Computed values

Within DFT-r2SCAN, tetragonal GeO4Sn (I-4m2) (+2.4% uniaxial strain along [001]) is found to have a mean atomic volume of 12.1 Å³ per atom.